Formula	Symmetry	Case	Functional	Result	measured
orthorhombic indium sulfide In4S3	Cmc21	temperature: 300	Boltzmann equation in r²SCAN	Tr(κ_L)/3 at 300 K from DFT (r2SCAN) and the Boltzmann transport equation 0.68 W/m-K; worst-direction phonon thermal conductivity k_ph at 300 K (Boltzmann transport, r2SCAN) 0.46 W/m-K; κ_L,max/κ_L,min at 300 K (r2SCAN, BTE) 2.41; average relative linewidth ⟨Γ/ω⟩ at 300 K from the r2SCAN phonon Boltzmann equation 5.30 %; coherence fraction κ_C/(κ_P + κ_C) at 300 K from r2SCAN BTE calculations 19.74 %	-
Cu2MgHfO4	P2/m	temperature: 300	Boltzmann equation in r²SCAN	Tr(κ_L)/3 at 300 K from DFT (r2SCAN) and the Boltzmann transport equation 6.30 W/m-K; worst-direction phonon thermal conductivity k_ph at 300 K (Boltzmann transport, r2SCAN) 4.05 W/m-K; κ_L,max/κ_L,min at 300 K (r2SCAN, BTE) 2.08; average relative linewidth ⟨Γ/ω⟩ at 300 K from the r2SCAN phonon Boltzmann equation 2.88 %; coherence fraction κ_C/(κ_P + κ_C) at 300 K from r2SCAN BTE calculations 4.20 %	-
orthorhombic Cs2VSbO6	Pnma	temperature: 300	Boltzmann equation in r²SCAN	Tr(κ_L)/3 at 300 K from DFT (r2SCAN) and the Boltzmann transport equation 1.28 W/m-K; worst-direction phonon thermal conductivity k_ph at 300 K (Boltzmann transport, r2SCAN) 0.45 W/m-K; κ_L,max/κ_L,min at 300 K (r2SCAN, BTE) 5.57; average relative linewidth ⟨Γ/ω⟩ at 300 K from the r2SCAN phonon Boltzmann equation 3.36 %; coherence fraction κ_C/(κ_P + κ_C) at 300 K from r2SCAN BTE calculations 16.93 %	-
niningerite (magnesium sulfide)	-	temperature: 300	Boltzmann equation in r²SCAN+rVV10	Tr(κ_L)/3 at 300 K from DFT (r2SCAN) and the Boltzmann transport equation 19.05 W/m-K; minimum over directions of the lattice thermal conductivity (LTC) at 300 K using r²SCAN with a dispersion correction 19 W/m-K; κ_L,max/κ_L,min at 300 K (r2SCAN, BTE) 1.00; average relative linewidth ⟨Γ/ω⟩ at 300 K from the r2SCAN phonon Boltzmann equation 1.21 %; coherence fraction κ_C/(κ_P + κ_C) at 300 K from r2SCAN BTE calculations 0.98 %	-
AlN	F-43m	temperature: 300, grain: 20	Boltzmann equation in r²SCAN	Tr(κ_L)/3 at 300 K from DFT (r2SCAN) and the Boltzmann transport equation 312.83 W/m-K; worst-direction phonon thermal conductivity k_ph at 300 K (Boltzmann transport, r2SCAN) 312.83 W/m-K; κ_L,max/κ_L,min at 300 K (r2SCAN, BTE) 1.00; average relative linewidth ⟨Γ/ω⟩ at 300 K from the r2SCAN phonon Boltzmann equation 0.17 %; coherence fraction κ_C/(κ_P + κ_C) at 300 K from r2SCAN BTE calculations 0.56 %; r2SCAN orientationally averaged lattice thermal conductivity κ_lat for 20 nm grains at 300 K 39.7 W/m-K	AlN (wurtzite, P63mc): thermal conductivity 260 W/(m K)
cubic CdSeS	P213	temperature: 300	Boltzmann equation in r²SCAN+rVV10	Tr(κ_L)/3 at 300 K from DFT (r2SCAN) and the Boltzmann transport equation 2.09 W/m-K; worst-direction phonon thermal conductivity k_ph at 300 K (Boltzmann transport, r2SCAN) 2.09 W/m-K; κ_L,max/κ_L,min at 300 K (r2SCAN, BTE) 1.00; average relative linewidth ⟨Γ/ω⟩ at 300 K from the r2SCAN phonon Boltzmann equation 2.90 %; coherence fraction κ_C/(κ_P + κ_C) at 300 K from r2SCAN BTE calculations 9.00 %	-
tetragonal beryllium tin phosphide BeSnP2	P-4m2	temperature: 300, grain: 20	Boltzmann equation in r²SCAN	Tr(κ_L)/3 at 300 K from DFT (r2SCAN) and the Boltzmann transport equation 44.10 W/m-K; worst-direction phonon thermal conductivity k_ph at 300 K (Boltzmann transport, r2SCAN) 29.79 W/m-K; κ_L,max/κ_L,min at 300 K (r2SCAN, BTE) 1.72; average relative linewidth ⟨Γ/ω⟩ at 300 K from the r2SCAN phonon Boltzmann equation 0.41 %; coherence fraction κ_C/(κ_P + κ_C) at 300 K from r2SCAN BTE calculations 0.07 %; r2SCAN orientationally averaged lattice thermal conductivity κ_lat for 20 nm grains at 300 K 7.68 W/m-K	-
orthorhombic indium(III) bromide	Fddd	temperature: 300	Boltzmann equation in r²SCAN	Tr(κ_L)/3 at 300 K from DFT (r2SCAN) and the Boltzmann transport equation 1.04 W/m-K; worst-direction phonon thermal conductivity k_ph at 300 K (Boltzmann transport, r2SCAN) 0.69 W/m-K; κ_L,max/κ_L,min at 300 K (r2SCAN, BTE) 1.87; mean relative phonon linewidth at 300 K (r2SCAN) 3.2 %; wave-like tunneling fraction of the lattice thermal conductivity at 300 K calculated with r2SCAN 17 %	-